Calculated properties

Calculations on WSSe on HfSeS with r2SCAN+rVV10 with HSE06 band edges yield an electron barrier from the lower sheet into the upper of 1.39 eV. Calculations on a vertical YOBr/Mo$_{0.5}$W$_{0.5}$S$_2$ heterostructure of monolayers with r2SCAN+rVV10 with HSE06 band edges yield an electron barrier from the lower sheet into the upper of 1.86 eV. Calculations on a vertical LaOCl/ZrSe$_3$ heterostructure of monolayers with r2SCAN+rVV10 with HSE06 band edges yield an electron barrier from the lower sheet into the upper of 2.42 eV. With r2SCAN+rVV10 with HSE06 band edges, we obtain for a vertical PdS$_2$/In2Se3-up heterostructure of monolayers an electron barrier from the lower sheet into the upper of 1.33 eV. Calculations on PtSSe on Mo0.25W0.75Te2 with r2SCAN+rVV10 with HSE06 band edges yield an electron barrier from the lower sheet into the upper of -0.262 eV. Calculations on InOBr on PdSe2 with r2SCAN+rVV10 with HSE06 band edges yield an electron barrier from the lower sheet into the upper of -0.605 eV. Calculations on SnSe on WS2 with r2SCAN+rVV10 with HSE06 band edges yield an electron barrier from the lower sheet into the upper of 0.547 eV. Calculations on a vertical GaS/GeH heterostructure of monolayers with r2SCAN+rVV10 with HSE06 band edges yield an electron barrier from the lower sheet into the upper of -0.359 eV. With r2SCAN+rVV10 with HSE06 band edges, we obtain for a vertical PtSeS/WSSe heterostructure of monolayers an electron barrier from the lower sheet into the upper of -1.19 eV. Calculations on a vertical LaOBr/ZrSe$_2$ heterostructure of monolayers with r2SCAN+rVV10 with HSE06 band edges yield an electron barrier from the lower sheet into the upper of 2.57 eV. With r2SCAN+rVV10 with HSE06 band edges, we obtain for GeI2 on PtS2 an electron barrier from the lower sheet into the upper of 0.638 eV. Calculations on HgI2 on Cu2WS4 with r2SCAN+rVV10 with HSE06 band edges yield an electron barrier from the lower sheet into the upper of -0.0395 eV.